Formula & System & Method & Remark & ΔBE(Zn 2p) relative to the Zn mean in the defect-free film [eV] \\
\hline
a-InGaZnO$_4$ at a low density of 4.75 g/cm³ & Zn atom (with a share of the trapped electrons; neighbours O at 1.91 Å; nearest metal Zn at 2.35 Å; 4.54 Å from the defect) at an O vacancy holding one H (charge -1; as H on metal; the missing O was bonded to 1 In, 2 Ga and 1 Zn; nearest metals Ga at 1.9 Å, Ga at 2.2 Å, In at 2.3 Å, Ga at 2.9 Å and Zn at 3.0 Å) & HSE06 ΔSCF on r2SCAN geometries & not checked against measurements; a learned potential made the glass; metals trap two of the electrons, and in HSE06 such forms are almost never as stable as charge +1; without the cell's charged background, about 0.2 eV higher per unit of positive charge & 0.41 \\